Simulation summary

amorphous Al$_2$O$_3$ with 7.2 OH per 100 Å² of surface, reaction Si(nPr)Cl3 → Si(nPr)Cl2* + Cl* (Si(nPr)Cl3 = trichloro(propyl)silane), 1.11 nm² cell by r2SCAN+rVV10 (remark: one patch of a glass that a learned potential made; the slab has a lower form) -> Bader charge of the reacting Al atom at the transition state 2.59 e, Bader charge of the reacting O atom at the transition state -1.46 e, Bader charge of the reacting Si atom at the transition state 2.96 e, Bader charge of the reacting Cl atom at the transition state -0.78 e
NiAl(110) at a terrace F density of 1.1 per nm², etch step *AlF2 + *F → AlF3(g) (the Al is an adatom, and takes F from the terrace), 0.92 nm² cell by r2SCAN+rVV10 -> Bader charge of the reacting Al atom at the transition state 2.18 e, Bader charge of the reacting F atom at the transition state -0.91 e
α-AlF$_3$(01$\bar{1}$2) with one extra AlF$_3$ formula unit, ligand transfer F* + SiBr4 → Br* + SiFBr3, which hands Br to the added Al atom (originally bonded to 5 F), 1.92 nm² cell by r2SCAN+rVV10 -> Bader charge of the reacting Al atom at the transition state 2.60 e, Bader charge of the reacting F atom at the transition state -0.92 e, Bader charge of the reacting Si atom at the transition state 2.73 e, Bader charge of the reacting Br atom at the transition state -0.66 e
AlN(10$\bar{1}$0) with Al-NH$_2$ and N-H surface groups, one on each top Al and N atom, reaction N-AlEt2* + NH3 → N-AlEt(NH2)* + C2H6 (co-reactant's ligand exchange; following N-H* + AlEt3 → N-AlEt2* + C2H6; the grafted Al is bonded to one N and one NH2 of the surface), 0.93 nm² cell by r2SCAN+rVV10 -> Bader charge of the reacting Al atom at the transition state 2.48 e, Bader charge of the reacting C atom at the transition state -0.44 e, Bader charge of the reacting N atom at the transition state -1.42 e, Bader charge of the reacting H atom at the transition state 0.41 e
pristine Mo(110), reaction AlMe2(OiPr) → AlMe2* + OiPr* (AlMe2(OiPr) = isopropoxodimethylaluminium), 1.12 nm² cell by r2SCAN+rVV10 (remark: other bonds change too) -> Bader charge of the reacting Al atom at the transition state 1.71 e, Bader charge of the reacting O atom at the transition state -1.23 e
bare AlN(10$\bar{1}$0), reaction Ge (adatom) + Al (top layer) → Ge (top layer) + Al (adatom) (an adatom's exchange into the top layer), 1.23 nm² cell by r2SCAN+rVV10 -> Bader charge of the reacting Al atom at the transition state 1.28 e, Bader charge of the reacting Ge atom at the transition state 0.73 e
clean AlAs(110), reaction AsH2C(CH3)3(g) → AsHC(CH3)3* + H* (dissociative adsorption; AsHC(CH3)3 goes to the Al atom and H to the As atom) at two bonded surface atoms (bare Al and bare As), 1.36 nm² cell by r2SCAN+rVV10 -> Bader charge of the reacting Al atom at the transition state 2.06 e, Bader charge of the reacting H atom at the transition state -0.01 e
α-cristobalite SiO$_2$(101) terminated by 4.9 non-geminal single silanol groups per nm², reaction O-AlMe2* + H2O → O-AlMe(OH)* + CH4 (co-reactant's ligand exchange; following O-H* + AlMe3 → O-AlMe2* + CH4; the grafted Al is bonded to one O and one OH of the surface), 1.63 nm² cell by r2SCAN+rVV10 -> Bader charge of the reacting Al atom at the transition state 2.50 e, Bader charge of the reacting C atom at the transition state -0.66 e